Cl4 K3 N1 O3 Zn1 in Pnma by r²SCAN => vibrational Helmholtz energy A_vib at 50 K 51 meV atom⁻¹, vibrational Helmholtz energy A_vib at 100 K 46 meV atom⁻¹, vibrational Helmholtz energy A_vib at 200 K 24 meV atom⁻¹, vibrational Helmholtz energy A_vib at 298 K -8 meV atom⁻¹, vibrational Helmholtz energy A_vib at 600 K -143 meV atom⁻¹, vibrational Helmholtz energy A_vib at 1000 K -378 meV atom⁻¹
calcium aluminum pentahydride (CaAlH5) in P21/c by r²SCAN => vibrational Helmholtz energy A_vib at 50 K 153 meV atom⁻¹, vibrational Helmholtz energy A_vib at 100 K 152 meV atom⁻¹, vibrational Helmholtz energy A_vib at 200 K 148 meV atom⁻¹, vibrational Helmholtz energy A_vib at 298 K 140 meV atom⁻¹, vibrational Helmholtz energy A_vib at 600 K 93 meV atom⁻¹, vibrational Helmholtz energy A_vib at 1000 K -11 meV atom⁻¹
CaCd2As2 in P-3m1 by r²SCAN => vibrational Helmholtz energy A_vib at 50 K 22 meV atom⁻¹, vibrational Helmholtz energy A_vib at 100 K 17 meV atom⁻¹, vibrational Helmholtz energy A_vib at 200 K -8 meV atom⁻¹, vibrational Helmholtz energy A_vib at 298 K -45 meV atom⁻¹, vibrational Helmholtz energy A_vib at 600 K -201 meV atom⁻¹, vibrational Helmholtz energy A_vib at 1000 K -467 meV atom⁻¹
Y3BiO7 in Cmcm by r²SCAN => vibrational Helmholtz energy A_vib at 50 K 59 meV atom⁻¹, vibrational Helmholtz energy A_vib at 100 K 57 meV atom⁻¹, vibrational Helmholtz energy A_vib at 200 K 47 meV atom⁻¹, vibrational Helmholtz energy A_vib at 298 K 29 meV atom⁻¹, vibrational Helmholtz energy A_vib at 600 K -65 meV atom⁻¹, vibrational Helmholtz energy A_vib at 1000 K -246 meV atom⁻¹
Cr1 O6 Sc1 V2 in P1 by r²SCAN+U => vibrational Helmholtz energy A_vib at 50 K 72 meV atom⁻¹, vibrational Helmholtz energy A_vib at 100 K 72 meV atom⁻¹, vibrational Helmholtz energy A_vib at 200 K 66 meV atom⁻¹, vibrational Helmholtz energy A_vib at 298 K 54 meV atom⁻¹, vibrational Helmholtz energy A_vib at 600 K -19 meV atom⁻¹, vibrational Helmholtz energy A_vib at 1000 K -170 meV atom⁻¹
Au1 Ba1 O2 in C2/m by r²SCAN => vibrational Helmholtz energy A_vib at 50 K 44 meV atom⁻¹, vibrational Helmholtz energy A_vib at 100 K 39 meV atom⁻¹, vibrational Helmholtz energy A_vib at 200 K 21 meV atom⁻¹, vibrational Helmholtz energy A_vib at 298 K -7 meV atom⁻¹, vibrational Helmholtz energy A_vib at 600 K -133 meV atom⁻¹, vibrational Helmholtz energy A_vib at 1000 K -358 meV atom⁻¹
NaIO3 in Pnma by r²SCAN => vibrational Helmholtz energy A_vib at 50 K 59 meV atom⁻¹, vibrational Helmholtz energy A_vib at 100 K 56 meV atom⁻¹, vibrational Helmholtz energy A_vib at 200 K 43 meV atom⁻¹, vibrational Helmholtz energy A_vib at 298 K 21 meV atom⁻¹, vibrational Helmholtz energy A_vib at 600 K -83 meV atom⁻¹, vibrational Helmholtz energy A_vib at 1000 K -277 meV atom⁻¹
K2ZrF6 in C2/c by r²SCAN => vibrational Helmholtz energy A_vib at 50 K 46 meV atom⁻¹, vibrational Helmholtz energy A_vib at 100 K 43 meV atom⁻¹, vibrational Helmholtz energy A_vib at 200 K 30 meV atom⁻¹, vibrational Helmholtz energy A_vib at 298 K 7 meV atom⁻¹, vibrational Helmholtz energy A_vib at 600 K -104 meV atom⁻¹, vibrational Helmholtz energy A_vib at 1000 K -308 meV atom⁻¹